Tl3Th [Pm-3m, No. 221] by r2SCAN with the coupling to phonons => Sommerfeld constant γ from r2SCAN 7.62 mJ/(mol K²)
PtI2 [R-3, No. 148] by r2SCAN+rVV10 => lattice thermal conductivity along the most conductive direction at room temperature (BTE, r2SCAN) 0.84 W/(m·K)
Mg3LaSb5Se6S6 [Cm, No. 8] by r2SCANh => calculated energy band gap 2.23 eV
Ni3ZnO7 [R-3, No. 148] by r2SCAN => bulk modulus B 122 GPa
RhScO3 [R3c, No. 161] by r2SCAN+rVV10 => minimum directional electron effective mass 2.75 m₀, heaviest principal electron mass 2.99 m₀, splitting between the lowest and next conduction bands at the conduction band minimum 0.79 eV, minimum CB to CB+1 separation ΔE_min around the CBM 0.16 eV, splitting between the spin-up and spin-down conduction band minima 0.00 eV, minimum eigenvalue of the hole effective-mass tensor 4.06 m₀
Er4Co3B16 [Pmm2] by r2SCAN => density ρ 7.62 g cm⁻³, decomposition energy ΔEd (compound minus competing phases) 99 meV atom⁻¹, density of states at the Fermi energy 0.15 per eV per atom
BSO4F [R3, No. 146] by an optimally tuned hybrid => calculated energy band gap 11.73 eV
KBaNb2O5F [P4/mmm] by r2SCAN => density ρ 5.59 g cm⁻³, decomposition energy ΔEd (compound minus competing phases) 76 meV atom⁻¹, cohesive energy (E_coh) 6.05 eV atom⁻¹, density of states at the Fermi energy 0.19 per eV per atom
Pt2NiTi [P4/mmm, No. 123], (212)-oriented surface, no spin by r2SCAN => WF 4.63 eV
MgH2 [P-31m, No. 162], temperature: 300 by Boltzmann equation in r2SCAN => r2SCAN direction-averaged lattice thermal conductivity κL at room temperature 19.7 W/(m·K), κ_lat along the lowest-conductivity axis (T = 300 K, BTE, r²SCAN) 19.65 W/(m·K), r2SCAN Boltzmann-transport lattice thermal conductivity anisotropy (highest/lowest direction) at room temperature 1.01, ⟨Γ/ω⟩ (phonon BTE, r2SCAN, 300 K) 1.10 %, ratio of coherence conductivity κc to total lattice thermal conductivity κL at room temperature (BTE with the r2SCAN functional) 0.95 %
alpha-PbO2-type GeO2 [Pbcn, No. 60] by first-order quasi-harmonic phonons in HSE06 (with r2SCAN's k-mesh correction) => maximum linear thermal expansion coefficient over all directions at room temperature (HSE06) 6.3 10⁻⁶/K
RuPrO4 [P21/c, No. 14] by PBEsol+U, on the structure from r2SCAN+U => optical dielectric constant 9.39
Ca2Hf5O12 [C2] by HSE06 => calculated energy band gap 5.05 eV
Nb6Si5 [Ibam, No. 72] by r2SCAN => magnetic moment per atom 0.00 Bohr magnetons per atom
ordered Hf0.5Ti0.5O [Imm2, No. 44] by r2SCAN+U => bulk modulus B 234 GPa
NiGe(BO3)2 [R-3], temperature: 300 by Boltzmann equation in r2SCAN+U => mean fractional linewidth ⟨Γ/ω⟩ at room temperature from the r2SCAN+U phonon Boltzmann equation 0.86 %, proportion of κ_lat due to intermode phonon tunnelling at room temperature (Boltzmann transport, r²SCAN+U) 1.30 %